Computed values

* TaNbWC3 in P3m1, #156, -1.5% biaxial strain in (0001), no Poisson relaxation: optB86b-vdW D(E) averaged from about 0.2 eV below to about 0.2 eV above EF 0.400 states/eV per atom